Simulation summary

Ni3CoB4 in Pm | r²SCAN (remark: doubtful: it includes the strain energy of another functional's geometry) | formation energy: -0.25 eV per atom
Hg6SSe4Te in P3m1, trigonal | GGA-PBE | formation energy: -0.18 eV per atom
Ga2AgAu in Fm-3m, cubic | GGA-PBEsol | formation energy: -0.06 eV per atom
Zn5S4Te in R3m, rhombohedral | GGA-PBEsol | formation energy: -0.69 eV per atom
Sn3In5Ni3Sb in Amm2, orthorhombic | PET-OMat-S (machine-learned potential) | formation energy: -0.08 eV per atom
SnGaAg4Mn2 in R-3m, rhombohedral | GGA-PBE | formation energy: 0.13 eV per atom
Pd2GeSi in P4mm, tetragonal | GGA-PBE (remark: doubtful: it includes the strain energy of another functional's geometry) | formation energy: -0.41 eV per atom
Pb2Si3C2Ge3 in R3m | PET-OMat-S (machine-learned potential) | formation energy: 0.51 eV per atom
BaSrTi2O6 (BST50) in Amm2, orthorhombic | RPBE | formation energy: -3.17 eV per atom
CdMgGe2O6 in Pmn21, orthorhombic | GGA-PBEsol | formation energy: -1.81 eV per atom
SnSiGe2 in Pmm2, orthorhombic | rSCAN (remark: doubtful: it includes the strain energy of another functional's geometry) | formation energy: 0.09 eV per atom
Pd4GeSn in P-6m2, hexagonal | GGA-PBE (remark: doubtful: it includes the strain energy of another functional's geometry) | formation energy: -0.32 eV per atom